Calculations on Cd₂Hg₃S₃Se₂ in Imm2 with PET-MAD-S 1.6 (machine-learned potential) yield a minimum optical phonon frequency ω_min at the Γ point (imaginary modes negative) of 21.36 1/cm.

With DFT (PBEsol), we obtain for intermetallic Pt₂Ag₃ in R3̄m a minimum optical phonon frequency ω_min at the Γ point (imaginary modes negative) of 36.88 1/cm.

With PET-OMat-S (machine-learned potential), we obtain for intermetallic MoCoGa in I4mm a minimum optical phonon frequency ω_min at the Γ point (imaginary modes negative) of 160.6 1/cm.

Calculations on intermetallic MgSc₅Ir₄ in P4/mmm with PET-MAD-S 1.6 (machine-learned potential) yield a minimum optical phonon frequency ω_min at the Γ point (imaginary modes negative) of 43.48 1/cm.